Calculated properties

Compound  Space group  Case  Functional  Remark  Result
baddeleyite-type hafnium oxide  -  selenium dopant on an oxygen site, 3-fold Hf-coordinated O site, mean distance 2.08 Å, total magnetic moment 0 μB for q = +4 and 1 μB for q = +3, metastable configuration for q = +4  HISS  it has rearranged away from the named sites; one charge is never the lowest (negative U); such values missed their lab check  vertical emission energy for radiative capture of an electron by the defect in charge state +4 2.15 eV; vertical photoionization energy for electron emission from charge state +3 6.33 eV
zinc-blende InP  F-43m  Au on In's site, net spin 2 μB at charge 0 and 1 μB at charge -1  DFT-r2SCAN  the spin is unsure; such energies were too low in their lab check  vertical emission energy for radiative capture of an electron by the defect in charge state 0 0.56 eV; vertical photoionization energy for electron emission from charge state -1 0.77 eV; vertical PL energy, valence band hole captured by the defect at q = -1 0.26 eV; vertical optical ionization energy, hole to the valence band, initial charge state 0 0.47 eV
beta-Si3N4  P63/m  P on Si's site next to interstitial H, net spin 0 μB at charge +2 and 1 μB at charge +1, in a metastable form at charge +1  HISS  one charge is never the lowest (negative U); the pair isn't bound at some charges; such values missed their lab check  vertical emission energy for radiative capture of an electron by the defect in charge state +2 0.69 eV; vertical photoionization energy for electron emission from charge state +1 3.90 eV; vertical PL energy, valence band hole captured by the defect at q = +1 2.72 eV; vertical optical ionization energy, hole to the valence band, initial charge state +2 5.93 eV
diamond cubic Si  Fd-3m  interstitial Fe, net spin 3 μB at charge +1 and 2 μB at charge 0  DFT-HSE06  this level is far from its measurements; such energies were too low in their lab check  vertical emission energy for radiative capture of an electron by the defect in charge state +1 0.30 eV; vertical photoionization energy for electron emission from charge state 0 0.50 eV; vertical PL energy, valence band hole captured by the defect at q = 0 0.64 eV; vertical optical ionization energy, hole to the valence band, initial charge state +1 0.85 eV
Si2N2O  Cmc21  vacancy of N, net spin 0 μB at charge +1 and 1 μB at charge 0  HISS  the same atoms are lower as another defect; such values missed their lab check  vertical emission energy for radiative capture of an electron by the defect in charge state +1 2.37 eV; vertical photoionization energy for electron emission from charge state 0 5.33 eV; vertical PL energy, valence band hole captured by the defect at q = 0 2.10 eV; vertical optical ionization energy, hole to the valence band, initial charge state +1 5.06 eV
4H-silicon carbide  -  tungsten dopant on a silicon site, Si_k site, net magnetic moment 0 μB when the charge is +2 and 1 μB when it is +1  HISS  such values missed their lab check  vertical emission energy for radiative capture of an electron by the defect in charge state +2 2.15 eV; vertical photoionization energy for electron emission from charge state +1 2.90 eV; vertical PL energy, valence band hole captured by the defect at q = +1 0.78 eV; vertical optical ionization energy, hole to the valence band, initial charge state +2 1.53 eV
bixbyite In2O3  Ia-3  vacancy of In, on the In site with 6 O neighbours at a mean 2.18 Å, net spin 1 μB at charge -2 and 0 μB at charge -3, in a metastable form at charge -2  DFT-r2SCAN  one charge is never the lowest (negative U); such energies were too low in their lab check  vertical emission energy for radiative capture of an electron by the defect in charge state -2 0.14 eV; vertical photoionization energy for electron emission from charge state -3 0.90 eV
hafnium silicate  I4₁/amd, no. 141  hafnium monovacancy, total magnetic moment 1 μB for q = -1 and 0 μB for q = -2  HISS  one charge is never the lowest (negative U); such values missed their lab check  vertical emission energy for radiative capture of an electron by the defect in charge state -1 4.30 eV; vertical photoionization energy for electron emission from charge state -2 7.58 eV; vertical PL energy, valence band hole captured by the defect at q = -2 0.63 eV; vertical optical ionization energy, hole to the valence band, initial charge state -1 3.90 eV
gallium nitride  -  gallium monovacancy paired with a fluorine dopant on a nitrogen site, total magnetic moment 1 μB for q = 0 and 0 μB for q = -1  DFT-r2SCAN  such energies were too low in their lab check  vertical emission energy for radiative capture of an electron by the defect in charge state 0 0.81 eV; vertical photoionization energy for electron emission from charge state -1 1.64 eV; vertical PL energy, valence band hole captured by the defect at q = -1 0.72 eV; vertical optical ionization energy, hole to the valence band, initial charge state 0 1.56 eV
C  Fd-3m  As on C's site, net spin 0 μB at charge +1 and 1 μB at charge 0  HISS  such values missed their lab check  vertical emission energy for radiative capture of an electron by the defect in charge state +1 0.12 eV; vertical photoionization energy for electron emission from charge state 0 0.50 eV; vertical PL energy, valence band hole captured by the defect at q = 0 5.52 eV; vertical optical ionization energy, hole to the valence band, initial charge state +1 5.90 eV
α-quartz SiO2  P3221  C on O's site next to interstitial H, net spin 0 μB at charge +1 and 1 μB at charge 0  HISS  such values missed their lab check  vertical emission energy for radiative capture of an electron by the defect in charge state +1 5.56 eV; vertical photoionization energy for electron emission from charge state 0 7.94 eV; vertical PL energy, valence band hole captured by the defect at q = 0 1.04 eV; vertical optical ionization energy, hole to the valence band, initial charge state +1 3.41 eV
IGZO  P2/m, no. 10  nitrogen interstitial defect, cation-ordered structure, total magnetic moment 0 μB for q = +5 and 1 μB for q = +4  DFT-HSE06  a lower electronic state was found; one charge is never the lowest (negative U); an unsure charge correction; such energies were too low in their lab check  vertical emission energy for radiative capture of an electron by the defect in charge state +5 1.17 eV; vertical optical ionization energy, hole to the valence band, initial charge state +5 1.85 eV
beta-Ga2O3  C2/m  Ag on Ga's site, on the Ga site with 6 O neighbours at a mean 2.00 Å, net spin 0 μB at charge +2 and 1 μB at charge +1  HISS  a lower electronic state was found; such values missed their lab check  vertical emission energy for radiative capture of an electron by the defect in charge state +2 3.62 eV
alpha-alumina  -  iridium interstitial defect, spin-polarized, total moment 0 μB at charge state +3 and 1 μB at charge state +2, not the lowest-energy structure but a metastable one at charge state +3  HISS  the same atoms are lower as another defect; such values missed their lab check  vertical emission energy for radiative capture of an electron by the defect in charge state +3 2.56 eV; vertical photoionization energy for electron emission from charge state +2 6.65 eV; vertical PL energy, valence band hole captured by the defect at q = +2 2.79 eV; vertical optical ionization energy, hole to the valence band, initial charge state +3 6.89 eV
zinc-blende GeSi  F4̄3m, no. 216  germanium monovacancy, ordered alloy, total magnetic moment 0 μB for q = 0 and 1 μB for q = -1  HISS  the same atoms are lower as another defect; a lower electronic state was found; the spin is unsure; such values missed their lab check  vertical emission energy for radiative capture of an electron by the defect in charge state 0 0.45 eV; vertical photoionization energy for electron emission from charge state -1 0.87 eV; vertical PL energy, valence band hole captured by the defect at q = -1 0.48 eV; vertical optical ionization energy, hole to the valence band, initial charge state 0 0.90 eV
CuAu-type As₂GaIn  -  platinum dopant on a gallium site, total magnetic moment 0 μB for q = +1 and 1 μB for q = 0  DFT-r2SCAN  the spin is unsure; such energies were too low in their lab check  vertical emission energy for radiative capture of an electron by the defect in charge state +1 0.14 eV; vertical photoionization energy for electron emission from charge state 0 0.25 eV; vertical optical ionization energy, hole to the valence band, initial charge state +1 0.16 eV
HZO  Pc, no. 7  gallium dopant on a hafnium site, spin-polarized, total moment 2 μB at charge state +1 and 1 μB at charge state 0, not the lowest-energy structure but a metastable one at charge state +1  DFT-r2SCAN  the same atoms are lower as another defect; one charge would lose its carrier to a band; such energies were too low in their lab check  vertical emission energy for radiative capture of an electron by the defect in charge state +1 3.86 eV
aluminum nitride  -  aluminum monovacancy paired with an yttrium dopant on an aluminum site, spin-polarized, total moment 1 μB at charge state -2 and 0 μB at charge state -3, not the lowest-energy structure but a metastable one at charge state -2  DD-r²SCAN  such values missed their lab check  vertical emission energy for radiative capture of an electron by the defect in charge state -2 2.48 eV; vertical photoionization energy for electron emission from charge state -3 4.28 eV; vertical PL energy, valence band hole captured by the defect at q = -3 2.37 eV; vertical optical ionization energy, hole to the valence band, initial charge state -2 4.17 eV
monoclinic zirconia  -  germanium dopant on a zirconium site, total magnetic moment 0 μB for q = 0 and 1 μB for q = -1  HISS  one charge is never the lowest (negative U); the host also self-traps holes; such values missed their lab check  vertical PL energy, valence band hole captured by the defect at q = -1 2.42 eV
hexagonal lanthanum oxide  P3̄m1, no. 164  yttrium dopant on a lanthanum site, total magnetic moment 0 μB for q = 0 and 1 μB for q = -1  DFT-HSE06  the host also self-traps holes; such energies were too low in their lab check  vertical PL energy, valence band hole captured by the defect at q = -1 4.04 eV
germanium  -  silicon substitutional paired with a nitrogen substitutional, total magnetic moment 1 μB for q = 0 and 0 μB for q = -1  DD-r²SCAN  such values missed their lab check  vertical emission energy for radiative capture of an electron by the defect in charge state 0 0.16 eV; vertical optical ionization energy, hole to the valence band, initial charge state 0 0.54 eV